Task: estimate the r2SCAN result for tetragonal Ca2 Fe1 Ir4 Si3 [P$\bar{4}$m2] (remark: metallic, and in good metals electrons carry most of the heat).
Answer: B/G 2.36, speed of longitudinal sound waves 5.12 km/s, shear wave velocity 2.66 km/s, mean sound speed 2.98 km/s, characteristic Debye temperature Θ 346 K and κ$_{min}$ 0.89 W m⁻¹ K⁻¹

Q: What does r2SCAN give for cubic Ba4 Bi3 O12 Sr1 [Im$\bar{3}$m] (remark: metallic, and in good metals electrons carry most of the heat)?
A: The B/G is 1.86, the speed of longitudinal sound waves is 5.13 km/s, the shear wave velocity is 2.87 km/s, the mean sound speed is 3.19 km/s, the characteristic Debye temperature Θ is 372 K and the κ$_{min}$ is 0.93 W m⁻¹ K⁻¹.

Task: estimate the r2SCAN result for Co3Ni2Ir3 [C2/m] (remark: metallic, and in good metals electrons carry most of the heat).
Answer: B/G 1.98, speed of longitudinal sound waves 5.01 km/s, shear wave velocity 2.75 km/s, mean sound speed 3.07 km/s, characteristic Debye temperature Θ 396 K and κ$_{min}$ 1.1 W m⁻¹ K⁻¹

Q: What does r2SCAN give for tetragonal Fe5 Ta4 Zn1 [P4/mmm] (remark: metallic, and in good metals electrons carry most of the heat)?
A: The B/G is 2.24, the speed of longitudinal sound waves is 4.89 km/s, the shear wave velocity is 2.59 km/s, the mean sound speed is 2.89 km/s, the characteristic Debye temperature Θ is 358 K and the κ$_{min}$ is 0.97 W m⁻¹ K⁻¹.

Q: What does r²SCAN+rVV10 give for Rb2TeBr2Cl4 [I4/m]?
A: The B/G is 2.42, the speed of longitudinal sound waves is 2.64 km/s, the shear wave velocity is 1.36 km/s, the mean sound speed is 1.53 km/s, the characteristic Debye temperature Θ is 145 K and the κ$_{min}$ is 0.30 W m⁻¹ K⁻¹.

Task: estimate the r2SCAN result for tetragonal Ba4 N1 Zn4 [I4/mmm] (remark: metallic, and in good metals electrons carry most of the heat).
Answer: B/G 1.84, speed of longitudinal sound waves 2.97 km/s, shear wave velocity 1.67 km/s, mean sound speed 1.86 km/s, characteristic Debye temperature Θ 177 K and κ$_{min}$ 0.36 W m⁻¹ K⁻¹

Q: What does r2SCAN give for orthorhombic B4 Ca1 Rh1 [Cmmm] (remark: metallic, and in good metals electrons carry most of the heat)?
A: The B/G is 1.18, the speed of longitudinal sound waves is 9.04 km/s, the shear wave velocity is 5.70 km/s, the mean sound speed is 6.27 km/s, the characteristic Debye temperature Θ is 864 K and the κ$_{min}$ is 2.4 W m⁻¹ K⁻¹.

Q: What does r2SCAN give for hexagonal P1 Ru1 Ti1 [P$\bar{6}$2m] (remark: metallic, and in good metals electrons carry most of the heat)?
A: The B/G is 2.16, the speed of longitudinal sound waves is 7.23 km/s, the shear wave velocity is 3.87 km/s, the mean sound speed is 4.32 km/s, the characteristic Debye temperature Θ is 539 K and the κ$_{min}$ is 1.5 W m⁻¹ K⁻¹.

Q: What does r2SCAN give for Er(HSO$_4$)$_3$-II?
A: The B/G is 1.23, the speed of longitudinal sound waves is 4.10 km/s, the shear wave velocity is 2.57 km/s, the mean sound speed is 2.83 km/s, the characteristic Debye temperature Θ is 373 K and the κ$_{min}$ is 1.0 W m⁻¹ K⁻¹.

Q: What does r2SCAN give for tetragonal Ni5 Si1 Ti1 [P4/mmm] (remark: metallic, and in good metals electrons carry most of the heat)?
A: The B/G is 2.28, the speed of longitudinal sound waves is 6.52 km/s, the shear wave velocity is 3.43 km/s, the mean sound speed is 3.83 km/s, the characteristic Debye temperature Θ is 503 K and the κ$_{min}$ is 1.4 W m⁻¹ K⁻¹.

Q: What does r²SCAN+rVV10 give for monoclinic bismuth selenide [P2$_1$/m]?
A: The B/G is 1.64, the speed of longitudinal sound waves is 2.62 km/s, the shear wave velocity is 1.52 km/s, the mean sound speed is 1.68 km/s, the characteristic Debye temperature Θ is 160 K and the κ$_{min}$ is 0.32 W m⁻¹ K⁻¹.
Experiment gives Bi2Se3 (R-3m) a Debye temperature of 180 K.

Q: What does r2SCAN give for tetragonal Au2 Mg1 Sr1 Zn1 [I$\bar{4}$m2] (remark: metallic, and in good metals electrons carry most of the heat)?
A: The B/G is 3.30, the speed of longitudinal sound waves is 3.24 km/s, the shear wave velocity is 1.50 km/s, the mean sound speed is 1.69 km/s, the characteristic Debye temperature Θ is 179 K and the κ$_{min}$ is 0.44 W m⁻¹ K⁻¹.

Q: What does r2SCAN give for trigonal Bi2 Hf3 P2 Ti1 [P3m1] (remark: metallic, and in good metals electrons carry most of the heat)?
A: The B/G is 1.71, the speed of longitudinal sound waves is 4.41 km/s, the shear wave velocity is 2.53 km/s, the mean sound speed is 2.81 km/s, the characteristic Debye temperature Θ is 305 K and the κ$_{min}$ is 0.70 W m⁻¹ K⁻¹.

Q: What does r2SCAN give for cubic B6 Co21 Ge2 [Fm$\bar{3}$m] (remark: metallic, and in good metals electrons carry most of the heat)?
A: The B/G is 2.71, the speed of longitudinal sound waves is 6.44 km/s, the shear wave velocity is 3.20 km/s, the mean sound speed is 3.60 km/s, the characteristic Debye temperature Θ is 503 K and the κ$_{min}$ is 1.6 W m⁻¹ K⁻¹.

Q: What does r2SCAN give for orthorhombic Al3 Cr1 Rh4 [Pmmm] (remark: metallic, and in good metals electrons carry most of the heat)?
A: The B/G is 2.03, the speed of longitudinal sound waves is 6.38 km/s, the shear wave velocity is 3.48 km/s, the mean sound speed is 3.88 km/s, the characteristic Debye temperature Θ is 487 K and the κ$_{min}$ is 1.3 W m⁻¹ K⁻¹.

Task: estimate the r2SCAN result for tetragonal Ag1 Mg4 Zr1 [P4/mmm] (remark: metallic, and in good metals electrons carry most of the heat).
Answer: B/G 1.60, speed of longitudinal sound waves 5.15 km/s, shear wave velocity 3.01 km/s, mean sound speed 3.33 km/s, characteristic Debye temperature Θ 362 K and κ$_{min}$ 0.82 W m⁻¹ K⁻¹